DFT results

Q: What does harmonic transition-state theory on RPBE//rev-vdW-DF2 give for MoOCl4(ads) → MoOCl3(ads) + Cl(ads) on Mo(110) at a CH3 precoverage of 7.1 nm⁻² (A = 1.12 nm²) (remark: the barrier may be too high, as the path starts above the reactants' lowest state; the layer rearranges into a higher form than its reference, and a lower one may exist; may be too fast, as any rise to the separated fragments isn't counted)?
A: The base-10 logarithm of the reaction probability per incident gas molecule at 300 °C, if not blocked by the layer is -14.9.